Computed values

Calculations on the etch step *NbBr2 + *Br → NbBr3(g) (the Nb is an adatom, and takes Br from the terrace) on Nb(110) with 3.3 Br per nm² on its terrace (1.23 nm² cell) with transition-state theory on RPBE//r²SCAN+rVV10 (remark: not checked against measurements; the products lie above the transition state) yield a log10(k/s⁻¹) for barrier crossing at 25 °C of 6.3, a log10(k/s⁻¹) for barrier crossing at 250 °C of 9.2 and a log10(k/s⁻¹) for barrier crossing at 600 °C of 10.7.
Calculations on SnO2 (P42/mnm) heavily doped with As to 1.7×10²¹ cm⁻³ (6.25% substitution of Sn) (periodic array of neutral dopants, at the undoped r2SCAN lattice, no spin-orbit coupling) with LAK on r²SCAN geometries (remark: the same calculation in HSE06 missed its lab check) yield a calculated Δ(E_C − E_V) of the pristine host with the same density n of jellium-compensated electrons of -0.004 eV, an absorption-edge upshift ΔE (undoped host + jellium, same electron concentration n) of 1.777 eV, an electron optical effective mass (undoped host, same electron concentration, jellium background) of 0.453 m₀ and an unscreened plasma energy E_p of the undoped host with an equal conduction-electron density on a uniform positive background of 2.29 eV.
With rev-vdW-DF2//r²SCAN+rVV10, we obtain for the reaction Zn* + 2 F* + 2 pyridine(g) → Zn vacancy + ZnF2(py)2(g) (py = pyridine) at a top Zn atom (originally bonded to 4 F and 1 O) on F-terminated wurtzite ZnO(10-10) with 11.9 F/nm² (1.34 nm² cell) (remark: not checked against measurements; the surface is metastable, as it has a lower form) an overall reaction energy, normalized per atom removed of 0.34 eV.
With RPBE-D3//r²SCAN+rVV10, we obtain for SiH2(NHtBu)2 adsorbed on hydroxylated monoclinic HfO2(-111), with 2.3 terminal OH, 2.3 bridging OH and 2.3 H2O per nm² (coverage 0.76 per nm², intact) (remark: not checked against measurements) an E_ads (negative for stable adsorption) of -1.12 eV.
Calculations on a peroxide defect (q = +2) formed by hole self-trapping in amorphous In-Ga oxide with In:Ga = 2:1 (on atoms within a few Å of an O site at the top of the valence band, originally bonded to In at 2.14 Å, In at 2.19 Å, In at 2.20 Å, In at 2.27 Å) with HISS (remark: a learned potential made the glass; not checked against measurements, and a related check on crystals missed; one site in one model) yield a (2+/0) thermodynamic transition level below the conduction band edge of 1.60 eV and a (2+/0) thermodynamic transition level above the valence band edge of 1.73 eV.
Calculations on an MFM capacitor at 0 V (ferroelectric: tetragonal P4mm BaTiO3 (001), both electrodes: Ir (001)) (17 cation planes thick, ending in BaO, fcc Ir strained to fit the film, abrupt single-domain model) with r²SCAN+rVV10 (remark: not checked against measurements; carriers spilled into the film in r2SCAN+rVV10, so barriers and fields reflect a pinned band edge, not the interface) yield an internal electric field along the film normal (positive along the polarization) of 3.3 MV/cm.
With r²SCAN+rVV10, we obtain for the reaction O-[C4H12NSi]* + Ru(dmpd)2 → O-Ru(dmpd)* + [C4H12NSi]dmpd (Ru(dmpd)2 = bis(2,4-dimethylpentadienyl)ruthenium) at a full inhibitor layer of bis(dimethylamino)dimethylsilane (bound by SiMe2(NMe2)2 + H* → SiC4H12N* + C2H7N; 2.1 per nm²) on OH-terminated amorphous SiO2 (4.1 OH nm⁻²) (1.45 nm² cell) (remark: a spectator ligand has slipped on or left its metal; one patch of a glass that a learned potential made; the slab has a lower form) a Si–C distance between the reacting atoms in the transition state of 2.07 angstrom, a Ru–O distance between the reacting atoms in the transition state of 2.82 angstrom, a Si–O distance between the reacting atoms in the transition state of 2.02 angstrom, a reacting ruthenium–carbon distance at the transition state, shortest of 5 of 2.15 angstrom and a d(Ru–C)_TS, longest of 5 reacting pairs of 3.56 angstrom.
Calculations on the reaction OH(surface) + HCl(g) → Cl(surface) + H2O(g) on restructured amorphous Al2O3 bearing OH groups, of which 0.9 per nm² have been replaced with chlorine (1.11 nm² cell) with rev-vdW-DF2//r²SCAN+rVV10 (remark: not checked against measurements; one patch of a glass that a learned potential made) yield a mean energy of reaction for building up this coverage from zero of -0.34 eV.
Calculations on an In atom (bonded to 5 O; 2.70 Å from the defect) at an O vacancy (charge 0; the missing O was bonded to 3 In and 1 Zn; nearest metals In at 1.7 Å, In at 1.9 Å, Zn at 2.2 Å, In at 2.7 Å and In at 3.5 Å) in amorphous phase of In-Ga-Zn-O with 5:1:3 cation stoichiometry with LAK on r²SCAN geometries (remark: such values missed their lab check, which had only other elements; a learned potential made the glass) yield a ¹¹⁵In NQCC (C_Q) of 51 MHz.
Calculations on the reaction SiH2(g) + H* → SiH3* (insertion in a surface bond) at a surface C atom at a step's edge on H-covered 4H-SiC(0001) surface with steps one bilayer high (2.62 nm² cell) with RPBE//r²SCAN+rVV10 (remark: not checked against measurements; a barrierless path may exist; a structure isn't fully relaxed) yield an apparent activation energy (TS relative to the separated reactants) of 0.90 eV.
With PBEsol, we obtain for wz-GaN:Zn,Zr with 8.33% Zn and 8.33% Zr as percentages of all cation sites ((0001) film at -2% biaxial strain, one quasi-random Ga40Zn4Zr4N48 cell) (remark: the same calculation in HSE06 missed its lab check) a calculated band gap (counting any defect levels) of 1.6 eV.
Calculations on the gas-phase ion-pair formation e⁻ + Ti(iPr)(OMe)3 → Ti(iPr)(OMe)2⁺ (rearranged) + OCH3⁻ + e⁻ with ωB97M-V//ωB97X-D3(BJ) (remark: not checked against measurements) yield a thermodynamic threshold energy at 0 K of 8.94 eV.
Calculations on the aqueous cleavage of the Si-O bond of Si(OH)3-OSO2OH (a cluster model of SiO2 in sulfuric acid) by water (helped by H3PO4) (3 further explicit waters, etchant at 1 mol/L, an alternative to the lowest path found, associative path) with PBE0-D3(BJ)/SMD//B3LYP-D4 (remark: this method missed its lab check) yield an overall free-energy barrier ΔG‡ (25 °C, largest climb from the reactants or any earlier minimum) of 46.2 kJ/mol.
Calculations on wurtzite Al0.67Sc0.33N with carbon and oxygen impurities occupying 2.08% and 2.08% of the anion sublattice, respectively (stress-free, one quasi-random Al32Sc16CN46O cell) with PBEsol (remark: the same calculation in r2SCAN+rVV10 missed its lab check) yield a thickness-mode electromechanical coupling coefficient kt² of 23.5 %.
With CCSD(T)//ωB97X-D3(BJ), we obtain for the gas-phase dissociative electron attachment e⁻ + IrH(CO) → Ir(CO)⁻ + H (remark: not checked against measurements) a thermodynamic threshold energy at 0 K of 1.37 eV.
Calculations on the isolated neutral Zn–Lu diatomic system (lowest electronic state found, relative to the separate atoms) with scalar-relativistic MP2 (remark: not checked against measurements) yield an interaction energy at a separation of 0.9 Å of 247.9 eV, an interaction energy at a separation of 1 Å of 153.1 eV, an interaction energy at a separation of 1.1 Å of 96.55 eV, an interaction energy at a separation of 1.2 Å of 61.59 eV, an interaction energy at a separation of 1.3 Å of 39.91 eV and an interaction energy at a separation of 1.4 Å of 26.38 eV.